First-principles data

bare TiN(100), reaction Mo(cht)(CO)3 → C10H7MoO3* + H* (by C-H scission, on the surface's metal atoms; Mo(cht)(CO)3 = tricarbonyl(cycloheptatriene)molybdenum) at a full inhibitor layer of pyridine (bound by pyridine → C5H4N* + ½ H2; 4.5 per nm²), less one molecule per cell,, 1.78 nm² cell | r2SCAN+rVV10 (remark: not checked against measurements; a product has no bond to the surface, and might desorb) | ΔE, separated reactants → adsorbed products: 0.39 eV
clean cobalt (0001) surface, reaction Ru(chd)(CO)3 → C9H7O3Ru* + H* (by C-H scission; Ru(chd)(CO)3 = tricarbonyl(1,3-cyclohexadiene)ruthenium), in-plane cell area 0.84 nm² | r2SCAN+rVV10 (remark: not checked against measurements) | ΔE, separated reactants → adsorbed products: -2.66 eV
amorphous Si3N4 with 4.3 NH2 and 4.3 NH per nm², reaction N-H* + Hf(NMe2)4 → N-Hf(NMe2)3* + HNMe2 (Hf(NMe2)4 = tetrakis(dimethylamido)hafnium) at a full inhibitor layer of (3-aminopropyl)triethoxysilane (bound by APTES → SiC9H22NO3* + H*; 1.7 per nm²), 1.16 nm² cell | optB88-vdW//r2SCAN+rVV10 (remark: not checked against measurements; its edge-sharing tetrahedra may be unusually reactive; one patch of a glass that a learned potential made; the reference layer relaxed to a lower form; the slab has a lower form) | ΔE, separated reactants → adsorbed products: -1.38 eV
H-terminated Si(110) (one H per top-layer Si atom), reaction Si-H* + Ge2H6 → Si-GeH3* + GeH4, in-plane cell area 1.25 nm² | ωB97M-V//r2SCAN+rVV10 (remark: not checked against measurements) | reaction energy (from the separated reactants to the separated products, with the product in its lowest form found): -0.08 eV
Si0.5Ge0.5(100)-(2×1), with one H on each dimer atom, reaction Ge-H* + MoF6 → Ge-MoF5* + HF, 1.22 nm² cell | rev-vdW-DF2//r2SCAN+rVV10 (remark: not checked against measurements; one random arrangement of the alloy) | ΔE, separated reactants → adsorbed products: 0.16 eV | overall energy change of reaction from isolated reactants to isolated products: 0.26 eV | energy of desorption of the volatile product: 0.10 eV
bare Cu(111), reaction C4H11O3Si* + H2O → Si(nBu)(OH)3 + OH* at a full inhibitor layer of butyltrihydroxysilane (bound by Si(nBu)(OH)3 → SiC4H11O3* + ½ H2; 5.4 per nm²), 1.48 nm² cell | optB88-vdW//r2SCAN+rVV10 (remark: r2SCAN+rVV10 missed its lab check on layers' densities and losses) | ΔE, separated reactants → adsorbed products: 0.36 eV | overall energy change of reaction from isolated reactants to isolated products: 1.59 eV | energy of desorption of the volatile product: 1.23 eV
adsorbate-free (010) face of NiSi (Miller indices referred to the Pnma cell with b shortest), reaction HfCp(NMe2)3 → Hf(C5H5)(NMe2)2* + NMe2* (with further changes of bonds; HfCp(NMe2)3 = (cyclopentadienyl)tris(dimethylamido)hafnium), in-plane cell area 1.13 nm² | optB88-vdW//r2SCAN+rVV10 (remark: not checked against measurements; other bonds change too; the slab has a lower form) | ΔE, separated reactants → adsorbed products: -1.86 eV
bare Mo(110), reaction [C6H5N]H* + InCp → [C6H5N]In* + CpH (InCp = (cyclopentadienyl)indium) at a full inhibitor layer of aniline (bound by aniline → C6H6N* + ½ H2; 2.6 per nm²), 1.54 nm² cell | rev-vdW-DF2//r2SCAN+rVV10 (remark: not checked against measurements) | ΔE, separated reactants → adsorbed products: 0.43 eV | overall energy change of reaction from isolated reactants to isolated products: 0.87 eV
clean tungsten (110) surface, reaction Si(OH)(OtBu)3 → Si(OH)(OtBu)2* + OtBu* (Si(OH)(OtBu)3 = tris(tert-butoxy)(hydroxy)silane) at a full inhibitor layer of (dimethylamino)trimethylsilane (bound by SiMe3(NMe2) → SiC5H14N* + ½ H2; 2.0 per nm²), less one molecule per cell,, in-plane cell area 1.48 nm² | optB88-vdW//r2SCAN+rVV10 (remark: not checked against measurements) | ΔE, separated reactants → adsorbed products: -0.24 eV
amorphous MoO3 with 4.1 OH per nm² (a model of molybdenum's native oxide), carrying the product of O-H* + MoCl5 → O-MoCl4* + HCl (with that O pulled off the surface), reaction MoOCl4* + H2 → MoHCl4(OH)*, in-plane cell area 1.46 nm² | optB88-vdW//r2SCAN+rVV10 (remark: not checked against measurements; one patch of a glass that a learned potential made; the precursor's own reaction is doubtful) | ΔE, separated reactants → adsorbed products: 0.97 eV
clean ruthenium (0001) surface, reaction HfCp(NMe2)3 → C11H22HfN3* + H* (by C-H scission; HfCp(NMe2)3 = (cyclopentadienyl)tris(dimethylamido)hafnium) at a full inhibitor layer of butyl(dimethylamino)dimethylsilane (bound by SiMe2(nBu)(NMe2) → SiC8H20N* + ½ H2; 1.9 per nm²), less one molecule per cell,, in-plane cell area 1.57 nm² | optB88-vdW//r2SCAN+rVV10 (remark: not checked against measurements; the inhibitors move aside, over an unknown barrier) | ΔE, separated reactants → adsorbed products: -2.06 eV
a-SiO2 (4.1 OH/nm²), reaction O-H* + Ru(EtCp)(NC4H4) → O-Ru(EtCp)* + pyrrole (Ru(EtCp)(NC4H4) = (ethylcyclopentadienyl)(pyrrolyl)ruthenium) at a full inhibitor layer of (dimethylamino)trimethylsilane (bound by SiMe3(NMe2) + H* → SiC3H9* + C2H7N; 2.8 per nm²), less one molecule per cell,, in-plane cell area 1.45 nm² | optB88-vdW//r2SCAN+rVV10 (remark: not checked against measurements; one patch of a glass that a learned potential made; the slab has a lower form) | ΔE, separated reactants → adsorbed products: -0.50 eV | overall energy change of reaction from isolated reactants to isolated products: 0.79 eV
a-HfO2 (6.7 OH/nm²), reaction [C5H7O2]* + Hf(MeCp)2Me2 → Me* + [C5H7O2]Hf(MeCp)2Me* (Hf(MeCp)2Me2 = dimethylbis(methylcyclopentadienyl)hafnium) at a full inhibitor layer of acetylacetone (enol) (bound by Hacac + OH* → C5H7O2* + H2O; 3.3 per nm²), less one molecule per cell,, in-plane cell area 1.19 nm² | rev-vdW-DF2//r2SCAN+rVV10 (remark: not checked against measurements; one patch of a glass that a learned potential made) | ΔE, separated reactants → adsorbed products: 0.46 eV
wurtzite CoO(0001) with 5.7 bridging OH per nm² (a model of cobalt's native oxide), reaction [C6H6N]* + MoO2Cl2 → Cl* + [C6H6N]MoO2Cl at a full inhibitor layer of aniline (bound by aniline + OH* → C6H6N* + H2O; 3.6 per nm²), less one molecule per cell,, 1.40 nm² cell | HSE06-D3(BJ)//r2SCAN+rVV10 (remark: not checked against measurements) | ΔE, separated reactants → adsorbed products: -1.91 eV
hydroxylated rutile SnO2(110) carrying 4.7 terminal OH per nm² and 4.7 bridging OH per nm², reaction O-H* + Ru(dmbd)(CO)3 → O-Ru(CO)3(dmbd·H)* (Ru(dmbd)(CO)3 = tricarbonyl(2,3-dimethylbutadiene)ruthenium), in-plane cell area 1.29 nm² | optB88-vdW//r2SCAN+rVV10 (remark: not checked against measurements; other bonds change too; sensitive to the slab's thickness) | ΔE, separated reactants → adsorbed products: -0.54 eV
amorphous WO3 with 4.1 OH per nm² (a model of tungsten's native oxide), carrying the product of Mo(PhEt)2 → Mo(PhEt)* + PhEt, reaction Mo(PhEt)* + H2 → Mo(H2)* + PhEt, in-plane cell area 1.46 nm² | rev-vdW-DF2//r2SCAN+rVV10 (remark: not checked against measurements; one patch of a glass that a learned potential made; the precursor's own reaction is doubtful) | overall energy change of reaction from isolated reactants to isolated products: 1.13 eV | overall reaction energy, separated reactants to separated products (annealed surface): 0.69 eV
clean platinum (111) surface, reaction C4H10O3P* + H2O → BuPO3H2 + OH* at a full inhibitor layer of butylphosphonic acid (bound by BuPO3H2 → PC4H10O3* + ½ H2; 4.8 per nm²), in-plane cell area 1.67 nm² | rev-vdW-DF2//r2SCAN+rVV10 (remark: r2SCAN+rVV10 missed its lab check on layers' densities and losses; other bonds change too) | overall energy change of reaction from isolated reactants to isolated products: 2.33 eV | energy of desorption of the volatile product: 1.59 eV
hydroxylated monoclinic ZrO2(-111), with 4.5 bridging OH per nm², carrying the product of O-H* + Ru(EtCp)(dmpd) → O-Ru(EtCp)* + Hdmpd, reaction Ru(EtCp)* + H2 → RuH* + EtCpH, in-plane cell area 1.33 nm² | r2SCAN+rVV10 (remark: not checked against measurements) | overall energy change of reaction from isolated reactants to isolated products: 2.93 eV
bare CoSi2(111), ending in a Si-Co-Si trilayer, reaction MoCl5 → MoCl4* + Cl*, 1.10 nm² cell | rev-vdW-DF2//r2SCAN+rVV10 (remark: not checked against measurements) | ΔE, separated reactants → adsorbed products: -2.64 eV
disordered RuO2 adlayer on Ru(0001) with surface OH coverage of 3.8 per nm² (model of native RuOx on Ru), reaction C3H9Si* + H2O → C3H10OSi + H* at a full inhibitor layer of (dimethylamino)trimethylsilane (bound by SiMe3(NMe2) + H* → SiC3H9* + C2H7N; 2.5 per nm²), in-plane cell area 1.57 nm² | rev-vdW-DF2//r2SCAN+rVV10 (remark: r2SCAN+rVV10 missed its lab check on layers' densities and losses; its electronic state is in doubt; one patch of a glass that a learned potential made) | ΔE, separated reactants → adsorbed products: -0.08 eV | overall energy change of reaction from isolated reactants to isolated products: 0.57 eV | energy of desorption of the volatile product: 0.66 eV
bare TaN(100) (cubic, distorted), reaction BuSH → SBu* + H* (by S-H scission, with the H going to the surface's N; BuSH = butanethiol), in-plane cell area 1.54 nm² | RPBE//r2SCAN+rVV10 (remark: not checked against measurements; a structure isn't fully relaxed; its electronic state is in doubt; the ideal slab's distortion is peculiar to this cell) | ΔE, separated reactants → adsorbed products: 0.02 eV
hydroxylated hexagonal La2O3(0001), with 10.0 OH per nm², reaction [C4H9S]* + MoCl5 → Cl* + [C4H9S]MoCl4 at a full inhibitor layer of butanethiol (bound by BuSH + OH* → C4H9S* + H2O; 5.8 per nm²), less one molecule per cell,, 1.20 nm² cell | rev-vdW-DF2//r2SCAN+rVV10 (remark: not checked against measurements; in the adsorbed product the ligand only bridges to the surface; other bonds change too; the slab has a lower form; the surface has many forms, and lower ones may exist) | ΔE, separated reactants → adsorbed products: -1.18 eV
NiAl (110), bare, reaction [C4H9S]* + MoO2Cl2 → Cl* + [C4H9S]MoO2Cl at a full inhibitor layer of butanethiol (bound by BuSH → C4H9S* + ½ H2; 6.5 per nm²), in-plane cell area 0.92 nm² | optB88-vdW//r2SCAN+rVV10 (remark: not checked against measurements) | overall energy change of reaction from isolated reactants to isolated products: 0.37 eV
bare Ta(110), reaction Hf(NMe2)4 → C8H23HfN4* + H* (by C-H scission; Hf(NMe2)4 = tetrakis(dimethylamido)hafnium), 1.23 nm² cell | rev-vdW-DF2//r2SCAN+rVV10 (remark: not checked against measurements) | reaction energy from the separated reactants to the adsorbed products, with the surface annealed: -4.23 eV